DFT results

ordered In0.2Ga0.2Al0.6Sb [Imm2, no. 44], neutral native Sb interstitial, 50-atom cell, μi = μi(pure element) by LDA (remark: doubtful: it includes the strain energy of another functional's geometry) → E_f 2.83 eV
Al2Cu9Sc [C2/m, no. 12], neutral Cu-on-Al antisite defect, 36-atom cell, μi = μi(pure element) by LDA (remark: doubtful: it includes the strain energy of another functional's geometry) → E_f 0.94 eV
Au5Ba2Ge3 [P-4m2, no. 115], neutral Au vacancy (site 3 of 4), 30-atom cell, μi = μi(pure element) by HSE06 (remark: doubtful: it includes the strain energy of another functional's geometry) → E_f 1.10 eV
WB4 [P6_3/mmc, no. 194], neutral H at an interstitial site, in the tungsten-rich limit, using a cell of 40 atoms by BEEF-vdW (remark: doubtful: it includes the strain energy of another functional's geometry) → E_f 1.06 eV
Al3Pt2Y [P-3m1, no. 164], neutral Y-on-Pt antisite defect, 54-atom cell, μi = μi(pure element) by HSE06 (remark: doubtful: it includes the strain energy of another functional's geometry) → E_f 3.62 eV
ordered Mg1.5Zn0.5SnO3 [Pm, no. 6], neutral O vacancy (next to 4 Mg), 24-atom cell, μi = μi(pure element) by MACE-MPA-0+D3(BJ) (machine-learned potential) → E_f 5.87 eV
RuCo6Cu5 [Pm], neutral Cu vacancy (next to 5 Co and 7 Cu), 48-atom cell, from the pure elements by PET-OMat-S (machine-learned potential) → E_f 1.27 eV
ordered Hf0.5Zr1.5AlC [P3m1, no. 156], neutral native Al interstitial, 32-atom cell, μi = μi(pure element) by LAK (remark: doubtful: it includes the strain energy of another functional's geometry) → E_f -0.88 eV
La2Ir3RhGe4 [P-4m2], neutral Rh-on-Ge antisite (site 1 of 3), 30-atom cell, from the pure elements by optB88-vdW (remark: doubtful: it includes the strain energy of another functional's geometry) → E_f 0.70 eV
Mo4TaSi3 [C2/c, no. 15], neutral Si vacancy (next to 8 Mo and 2 Ta), 32-atom cell, μi = μi(pure element) by r2SCAN+SOC (remark: doubtful: it includes the strain energy of another functional's geometry) → E_f 3.10 eV
In5MgSe8 [I-4m2, no. 119], neutral Se vacancy (next to 3 In and 1 Mg), 28-atom cell, μi = μi(pure element) by LDA (remark: doubtful: it includes the strain energy of another functional's geometry) → E_f 2.82 eV
Cr4SnSe8 [F-43m], neutral Cr vacancy, 26-atom cell, from the pure elements by HSE06 (remark: doubtful: it includes the strain energy of another functional's geometry) → E_f 4.08 eV
Au6Ag2Ge [Cmmm], neutral Au-on-Ag antisite, 27-atom cell, from the pure elements by TM (remark: doubtful: it includes the strain energy of another functional's geometry) → E_f 0.02 eV
TiScBa2O6 [Fm-3m, no. 225], neutral H at an interstitial site, 30-atom cell, μi = μi(pure element) by MACE-MPA-0 (machine-learned potential) → E_f -2.08 eV
AlTi3N2 MAX phase, neutral Ti vacancy (6-fold site), 48-atom cell, μi = μi(pure element) by PBEsol → E_f 4.07 eV
B7P4AsSb2 [Cm, no. 8], neutral B vacancy (site 3 of 7), 42-atom cell, μi = μi(pure element) by HSE06 (remark: doubtful: it includes the strain energy of another functional's geometry) → E_f 2.73 eV
ordered In0.2Ga0.8As0.8Sb0.2 [Cm, no. 8], neutral Ga vacancy (site 3 of 4), 30-atom cell, μi = μi(pure element) by PET-OMat-S (machine-learned potential) → E_f 2.79 eV
Zn5Hg2S4Se3 [Cm, no. 8], neutral Hg vacancy (next to 1 S and 3 Se), 42-atom cell, μi = μi(pure element) by LDA (remark: doubtful: it includes the strain energy of another functional's geometry) → E_f 1.53 eV
Mg7Sc [Fm-3m], neutral Mg interstitial, 64-atom cell, Sc-rich by LAK (remark: doubtful: it includes the strain energy of another functional's geometry) → E_f 1.52 eV
GaIr4La2Si3 [P-4m2, no. 115], neutral Ir vacancy (site 2 of 3), 30-atom cell, μi = μi(pure element) by PET-OMat-S (machine-learned potential) → E_f 2.45 eV
Nb2NiS6 [C2/m, no. 12], neutral native S interstitial, 27-atom cell, μi = μi(pure element) by HSE06 (remark: doubtful: it includes the strain energy of another functional's geometry) → E_f 1.38 eV
Ga4BAs5 [R3m, no. 160], neutral Ga vacancy (site 3 of 4), 70-atom cell, μi = μi(pure element) by HSE06 (remark: doubtful: it includes the strain energy of another functional's geometry) → E_f 3.76 eV
Sc2Ni12P7 [P-6], neutral P-on-Sc antisite (15-fold site), 42-atom cell, from the pure elements by r2SCAN-L (remark: doubtful: it includes the strain energy of another functional's geometry) → E_f 4.74 eV
SnRhIrHf [I-4m2, no. 119], neutral Ir vacancy, 32-atom cell, μi = μi(pure element) by r2SCAN → E_f 1.45 eV
Mo4WTaP6 [P1, no. 1], neutral P vacancy (site 1 of 2), 36-atom cell, μi = μi(pure element) by PBEsol → E_f 3.38 eV
GeBiSbTe4 [P2], neutral Te interstitial, 28-atom cell, from the pure elements by r2SCAN → E_f 1.04 eV
SnNiTe4 [P2/m, no. 10], neutral Sn vacancy, 24-atom cell, μi = μi(pure element) by LDA (remark: doubtful: it includes the strain energy of another functional's geometry) → E_f 1.17 eV
In4RuY5 [P4/mmm, no. 123], neutral Ru vacancy, 40-atom cell, μi = μi(pure element) by r2SCAN → E_f 1.14 eV
SnGe2Si4 [Imm2, no. 44], neutral Sn vacancy (next to 4 Si), 28-atom cell, μi = μi(pure element) by MACE-MPA-0 (machine-learned potential) (remark: doubtful: a label or description may not fit the structure that was computed) → E_f 1.35 eV
ScSeS [P-1, no. 2], neutral S vacancy, 36-atom cell, μi = μi(pure element) by PET-MAD-S 1.6 (machine-learned potential) → E_f 2.54 eV
Ca6GeO8 [Fm-3m], neutral Ge-on-Ca antisite, 30-atom cell, from the pure elements by r2SCAN → E_f 4.96 eV
Zn4YCa [Immm, no. 71], neutral Y vacancy, 24-atom cell, μi = μi(pure element) by GAM (remark: doubtful: it includes the strain energy of another functional's geometry) → E_f 2.47 eV